DFT results

| Crystal | Space group | Case | Theory | Remark | Result |
|---|---|---|---|---|---|
| Ni2Cu3Bi3 | No. 147 | - | r2SCAN+rVV10 | the magnetic order is undecided | maximum local magnetic moment 0.83 μ_B; magnetization 0.09 T; unsigned degree of spin polarisation at EF 28 %; energy advantage of parallel spin alignment over the best alternative arrangement 0.0 meV per magnetic atom |
| hollandite KRu4O8 | - | double counting: following, bands: pbesol, kelvin: 600 | PBEsol+DMFT at 600 K, paramagnetic | - | Eg (DMFT, paramagnetic) 0.0 eV; correlation-induced mass enhancement calculated with DMFT 1.80; Sommerfeld coefficient γ per formula unit from DMFT 42.4 mJ/(mol K²); largest long-time local moment (z component, paramagnetic DMFT) 0.70 μ_B; largest equal-time local moment along one axis in DMFT 1.65 μ_B |
| Cu2Sn3SiN4 | Pm | - | r2SCAN+rVV10 | - | net spin moment 0.00 Bohr magnetons per atom |
| Yb2MoN4 | No. 14 | - | r²SCAN | the magnetic order is undecided | maximum local magnetic moment 0.85 μ_B; magnetization 0.18 T; unsigned degree of spin polarisation at EF 98 %; energy advantage of parallel spin alignment over the best alternative arrangement -2 meV per magnetic atom |
| BaSrFeWO6 | No. 8 | - | r2SCAN+U | - | formation energy per atom -2.67 eV per atom |
| LiGdHfO4 | No. 11 | - | r²SCAN | - | calculated energy gap 4.63 eV |
| GeIr2O7 | No. 20 | - | r2SCAN+rVV10 | - | ρ_calc 8.97 g/cm3; ΔE vs. competing phases 48 meV atom⁻¹; atomization energy per atom 5.04 eV per atom; density of states at the Fermi energy 0.35 per eV per atom |
| CaMnGe | No. 129 | - | r²SCAN | - | shear modulus of elasticity 44 GPa; E 105 GPa |
| Sc4FeSe | No. 62 | - | r²SCAN | - | ρ_calc 4.27 g/cm3; ΔE vs. competing phases 74 meV atom⁻¹; atomization energy per atom 4.46 eV per atom; density of states at the Fermi energy 0.63 per eV per atom |
| Ca2FeGaO5 | No. 46 | - | r²SCAN | - | shear modulus of elasticity 65 GPa; E 169 GPa |
| Cr2Si5O12 | C2/m | - | r2SCAN+U | - | formation energy per atom -2.78 eV per atom |
| Zr2VCrAs2 | No. 71 | - | r²SCAN | - | volume 16.9 Å3/atom |
| KLi2(OH)3 | P21/m | - | r2SCAN+rVV10 | - | net spin moment 0.00 Bohr magnetons per atom |
| Mg3MnVO5 | No. 8 | - | r2SCAN+U | - | maximum local magnetic moment 4.20 μ_B; magnetization 0.00 T; energy advantage of parallel spin alignment over the best alternative arrangement -130 meV per magnetic atom |
| SnTeSe | P21/m | - | rev-vdW-DF2 | - | net spin moment 0.00 Bohr magnetons per atom |
| NiFe2Se3 | No. 167 | - | r2SCAN+rVV10 | - | ρ_calc 6.58 g/cm3; ΔE vs. competing phases 102 meV atom⁻¹; atomization energy per atom 4.07 eV per atom; density of states at the Fermi energy 0.31 per eV per atom |